First-principles data

Formula	Space group	Method	Result
La2CoIr3Si4	P-4m2	r2SCAN meta-GGA	absolute local spin moment on Co including SOC 1.04 μ_B
Y2Nb2C3	C2/m	r2SCAN meta-GGA	elastic tensor component C44 112 GPa; elastic tensor component C55 111 GPa; elastic tensor component C66 112 GPa; elastic tensor component C15 36.6 GPa; elastic tensor component C25 -5.0 GPa; elastic tensor component C35 38.4 GPa
C9H12N4O	P-1	r2SCAN+rVV10	volume 8.5 Å³ per atom
La3NBr6	Pbca	r2SCAN+rVV10 shifted to the HSE06 gap	E_onset (direct absorption, α = 1/μm) 4.40 eV; theoretical energy difference ΔE (absorption onset minus band gap) 0.10 eV; E_onset (direct absorption, α = 10/μm) 4.71 eV; α_dir(589 nm) 0.00 per μm; ideal solar cell efficiency for a 0.5 μm thick absorber with direct absorption only 0.0 %